DFT results

compound, functional, "computed direct gap Eg,dir [eV]", experiment
ferroelectric LiNbO3, SCAN, 3.925, "smallest direct gap = 3.8 eV (single crystal, optical absorption)"